Simulation summary

1. interface of InAs with InSb0.3125P0.6875, coherently strained to (001)-oriented InAs: HSE06+SOC electron barrier from InAs into InSb0.3125P0.6875 0.425 eV, calculated band gap of InSb0.3125P0.6875 0.602 eV